Calculated properties

Na₃LuF₆ (P-1) by DFT (r2SCAN) => ε∞ 2.04, frequency of the lowest Γ-point optical mode 40 cm-1, highest zone-centre phonon wavenumber with the longitudinal-optical (LO) correction 478 cm-1